Simulation summary

clean m-ZrO2(-111), surface Zr atom (bonded to 6 O, and to Cl of the adsorbate; 1.4 Å below the adsorbate-free surface's top heavy atom; one of 2 alike) beside reacted AlCl3 (split into AlCl2 (on O and Zr) and Cl (on Zr)), coverage 0.75 per nm² by r²SCAN on r²SCAN+rVV10 geometries (remark: other products may be lower) -> ground-state Bader charge of Zr 2.62 e, Bader charge on Zr in the core-hole state, including the charge of the hole 2.66 e, range of initial-state Zr 3d5/2 core-level shifts among like atoms (max − min) 0.21 eV